Simulation summary

Compound, Symmetry, Case, Theory, Result
rhombohedral SnSi4C5, R3m, -, PET-OMat-S (machine-learned potential), lowest optical phonon at the zone centre (negative if imaginary) 103.5 cm⁻¹
SnGeO4, Cmmm, +2% biaxial strain in the (001) plane, rigid-ion Morse (force field), lowest optical phonon at the zone centre (negative if imaginary) 169.7 cm⁻¹
trigonal MgCu2S2Se, P3m1, -, PET-OMAD-S (machine-learned potential), lowest optical phonon at the zone centre (negative if imaginary) 46.66 cm⁻¹
cubic BaF2, Fm-3m, -3% biaxial strain in the (110) plane, revTPSS, lowest optical phonon at the zone centre (negative if imaginary) 184.5 cm⁻¹
trigonal HfWN2, P3m1, -, SevenNet-0 (machine-learned potential), lowest optical phonon at the zone centre (negative if imaginary) 29.87 cm⁻¹
orthorhombic Ca2BiTaO6, Pmm2, -, DFT (PBE), lowest optical phonon at the zone centre (negative if imaginary) -134.7 cm⁻¹; mean electronic relative permittivity 4.216; long-wavelength refractive index (mean over directions) 2.053
orthorhombic HfPtSi, Pnma, +0.5% biaxial strain in the (001) plane, PET-OMat-S+D3(BJ) (machine-learned potential), lowest optical phonon at the zone centre (negative if imaginary) 83.01 cm⁻¹
dhcp Co, P63/mmc, -, DFT (PBE), lowest optical phonon at the zone centre (negative if imaginary) 109.2 cm⁻¹